Computed values

crystal; space group; system; functional; remark; result
Zn substituting for Al near the a-Al2O3/a-InGa3Zn2O8 interface; -; within a-InGa3Zn2O8, 0.2 Å beyond interface 1, first shell of 5 O; HSE06; "one site in one model; a metastable level; involves a charge at which the stack's own anions bond to each other; this method missed its lab check; includes rebonding"; configuration coordinate displacement ΔQ for the +1/0 transition 6.7 amu^½ Å
elementary step Al(CH2CHCH2)I* + * → Al(CH2CHCH2)* + I* on Ni2Al3(10-11) with Al termination; -; -; RPBE//rev-vdW-DF2; this method puts whole depositions too far uphill; reaction energy with each species adsorbed separately -0.13 eV
MgO (magnesia); #225; substitutional B impurity at the Mg site complexed with a substitutional B impurity at the Mg site, charge +1, spin 1/2, about C2 symmetry, nucleus: Mg with 6 O at 2.00 to 2.15 Å and 1 B at 2.43 Å, 2.43 Å from the atom with the most spin, mean of 2 alike; PBEsol on HSE06 geometries; "this charge is never the stable one; the isotropic part lacks core polarization"; "A_iso(²⁵Mg) -1.65 MHz; b(²⁵Mg) = (A∥ − a)/2 -0.17 MHz"
4H-silicon carbide; -; substitutional Mg impurity at the Si site complexed with a C self-interstitial, k-type Si site, M = 1 μB (q = +1), M = 0 μB (q = 0), metastable structure at q = 0; HISS + one-dimensional multiphonon theory with HSE06 coupling; "it has rearranged away from the named sites; such values missed their lab check badly, and real capture can be far faster"; direct multiphonon hole capture cross-section at 300 K, charge state 0 1.3e-16 cm²
monoclinic ZrO2; P21/c; N on O's site next to Nb on Zr's site, charge -1, spin 1/2, on the O site with 4 Zr at a mean 2.21 Å, about C1 symmetry, nucleus: Zr with 7 O at 2.05 to 2.28 Å, 3.43 Å from the atom with the most spin; HSE06; "hardly checked against measurements for such a metal; the isotropic part is numerically unsure by about 3 MHz; the isotropic part lacks core polarization"; isotropic ⁹¹Zr HFCC -9.27 MHz
ordered Hf0.5Zr0.5O2; #7; substitutional Al impurity at the Zr site complexed with a substitutional Sc impurity at the Hf site, polar orthorhombic phase, Hf and Zr in alternate (001) planes, charge -1, spin 1/2, about C1 symmetry, nucleus: Hf with 7 O at 2.02 to 2.28 Å, 3.22 Å from the atom with the most spin; HSE06; "this charge is never the stable one; the isotropic part lacks core polarization"; "isotropic hyperfine coupling constant of ¹⁷⁷Hf -2.34 MHz; ¹⁷⁷Hf dipolar HFC A_dip (A∥ = A_iso + 2A_dip) 0.05 MHz"
third transition state of the Y-O cleavage reaction in the aqueous etching of Y2O3 by H3PO4 (modeled with the Y(OH)2(H2O)-OY(OH)2(H2O) cluster); -; "3 further explicit waters, etchant at 1 mol/L, a path on which the metal first binds the new group; at this point: Y-O breaks"; B3LYP-D4/C-PCM; -; "interatomic distance r(Y-O) for the bond to the departing group 2.970 angstrom; abs(ν_imag) 46 cm-1"
CoSi (cobalt monosilicide); #198; isolated 0.62 nm thick (110) slab, 12 atomic layers, Si-terminated on both faces and cut 0.58 Å above the next Co/Si layer, ordered N adlayer of 3.7 atoms/nm² on the top face, 300 K, current along [1-10]; PBEsol on rescaled r2SCAN geometries; "not checked against measurements; functionals differ widely on its moments"; "width-normalized ballistic conductance at ΔEF = -0.2 eV 2.00 G₀/nm; width-normalized ballistic conductance at ΔEF = -0.1 eV 2.62 G₀/nm; width-normalized ballistic conductance at ΔEF = +0.1 eV 3.03 G₀/nm; width-normalized ballistic conductance at ΔEF = +0.2 eV 2.62 G₀/nm"
zircon (ZrSiO4); -; substitutional P impurity at the Si site complexed with H in an interstitial position, charge 0, atom: P with 1 H at 1.39 Å and 4 O at 1.61 to 1.67 Å, part of the defect; HSE06 ΔSCF on r2SCAN geometries; such values missed their lab check, which had only other elements; ΔEB(P 2p) relative to P_Si (q = +1) -1.39 eV
monoclinic hafnia; -; substitutional Pd impurity at the Hf site, charge -1, spin 1/2, about C1 symmetry, nucleus: Hf with 7 O at 1.99 to 2.30 Å, 3.92 Å from the atom with the most spin; DD-PBE0 on HSE06 geometries; "hardly checked against measurements for such a metal; the isotropic part lacks core polarization"; "isotropic hyperfine coupling constant of ¹⁷⁷Hf 9.20 MHz; ¹⁷⁷Hf dipolar HFC A_dip (A∥ = A_iso + 2A_dip) 1.14 MHz"
non-crystalline In–Ga–Zn oxide with [In]:[Ga]:[Zn] = 2:1:2; -; "O atom (bonded to 1 In, 1 Ga and 2 Zn; 3.11 Å from the defect) at two interstitial H from a split H2 (charge 0; as one H on metal and a hydroxyl; the metals nearest to either H are In at 1.9 Å, Zn at 2.4 Å, Zn at 2.4 Å, Zn at 2.5 Å and Zn at 2.5 Å)"; LAK on r2SCAN geometries; "such values missed their lab check; a learned potential made the glass"; C_Q (e²qQ/h) of ¹⁷O 1.32 MHz
bare Si(111), with adatoms and rest atoms (2×2); -; "surface Si atom (bonded to 3 Si, and to Cl of the adsorbate; 1.2 Å below the adsorbate-free surface's top heavy atom) beside reacted MoO2Cl2 (split into ClMoO2 (on Si) and Cl (on Si)), coverage 0.65 per nm²"; r2SCAN ΔSCF on r2SCAN+rVV10 geometries; "its lab check passed, but had no case like this; the real surface's full reconstruction is left out; other products may be lower"; Si 2p3/2 initial-state shift vs. the substrate line 0.61 eV
amorphous In-Ga-Zn oxide (In:Ga:Zn = 2:3:1); -; "Ga atom (bonded to 4 O; 2.93 Å from the defect) at an O vacancy holding two H (charge +2; as one H on metal and a hydroxyl; the missing O was bonded to 2 In and 1 Ga; nearest metals Ga at 1.8 Å, In at 2.1 Å, In at 2.5 Å, Ga at 2.9 Å and Zn at 3.1 Å)"; r²SCAN; "not checked against measurements; a learned potential made the glass; without the cell's charged background, about 0.2 eV higher per unit of positive charge; with the core hole its sign may differ"; "Ga 1s binding energy shift in the initial-state approximation, relative to the Ga mean in the pristine film 0.03 eV; Ga 1s binding energy shift in the initial-state approximation, relative to the same atom without the defect 0.09 eV"
breaking of the germanium–germanium bond in GeH(GeH3)(OH)-GeH3 (a molecular model of germanium) by the OH⁻ anion with the N(CH3)4⁺ cation in water; -; 3 additional explicit water molecules, 1 M preassociated etchant, associative pathway; ωB97M-V/C-PCM//B3LYP-D4; "this method missed its lab check; ωB97M-V's barriers for Ge and SiGe are far above those from measured etch rates"; "ΔG‡(25 °C, largest rise from reactants or any earlier minimum) 53.2 kJ/mol; per-bond log10 TST rate (rate in s⁻¹) for 1 M preassociated etchant at T = 25 °C 3.5"
amorphous Ga-Zn oxide (Ga:Zn = 2:1); -; "H atom (of a hydroxyl; nearest O at 0.990 and 1.78 Å; its O has Ga at 1.92 Å (which has 4 O), Ga at 1.94 Å (5 O)) at interstitial H (charge +1; as a hydroxyl; nearest metals Ga at 2.4 Å, Ga at 2.4 Å, Ga at 2.6 Å, Ga at 2.9 Å and Ga at 2.9 Å)"; r²SCAN; "such values missed their lab check, which had only other elements; a learned potential made the glass; includes a lasting rearrangement of the glass"; "NQCC C_Q for ²H 0.217 MHz; electric field gradient asymmetry parameter 0.10"
bare Ir(111); -; "surface Ir atom (bonded to 9 Ir, and to 2 C of the adsorbate; 0.3 Å above the adsorbate-free surface's top heavy atom; one of 2 alike) beside the adsorbed product of the step C5H5* → C5H4* + H* (earlier: Cp is adsorbed alone), coverage 0.98 per nm²"; r2SCAN ΔSCF on r2SCAN+rVV10 geometries; "its lab check passed, but had no case like this; the product may have lower forms"; "Ir 4f7/2 binding energy (referenced to the Fermi level, calibrated to one measured line) 60.43 eV; iridium 4f7/2 core-electron binding energy shift (ΔCEBE) from the same level in the substrate -0.37 eV; Ir 4f7/2 initial-state shift vs. the substrate line -0.49 eV; final-state relaxation term in BE(Ir 4f7/2) − BE(substrate Ir 4f7/2) 0.12 eV"